[r2SCAN+rVV10] a bilayer of GaSe-type In2SeTe (Se-In-In-Te from the bottom) in AbbA CbbC stacking, sites lettered from the bottom, anions in capitals: spacing of the atomic planes bounding the van der Waals gap = 3.208 Å, frequency of the shearing vibration between rigid layers = 12.6 cm⁻¹, ω_LBM (rigid layers) = 20.2 cm⁻¹
[LDA] a parallel bilayer of MoSi2N4 in AbBcBbA BcCaCcB stacking, at -2% biaxial strain, sites lettered from the bottom, anions in capitals (remark: not checked against measurements): spacing of the atomic planes bounding the van der Waals gap = 3.012 Å, potential step (top vacuum minus bottom vacuum) = 104.3 mV, frequency of the shearing vibration between rigid layers = 15.2 cm⁻¹, ω_LBM (rigid layers) = 27.0 cm⁻¹, average electrostatic potential at the top-layer atoms relative to the bottom-layer atoms = 101.3 mV
[r2SCAN+rVV10] 1T-GeI₂ bilayer in the AA (AbC AbC) configuration, sites labeled bottom to top, uppercase for anions and lowercase for cations: spacing of the atomic planes bounding the van der Waals gap = 3.422 Å, frequency of the shearing vibration between rigid layers = 12.6 cm⁻¹, ω_LBM (rigid layers) = 24.6 cm⁻¹
[r2SCAN+rVV10] antiparallel bilayer in AbC AcB stacking made of CdI₂-type ZnBr₂ lying on ZrS₂, sites labeled bottom to top, uppercase for anions and lowercase for cations, strained to the same lattice parameter (remark: not checked against measurements): spacing of the atomic planes bounding the van der Waals gap = 3.149 Å, potential step (top vacuum minus bottom vacuum) = 96.4 mV, frequency of the shearing vibration between rigid layers = 16.5 cm⁻¹, ω_LBM (rigid layers) = 33.9 cm⁻¹, interlayer charge transfer (electrons moved from the lower to the upper layer) = -2.59 ×10¹² cm⁻²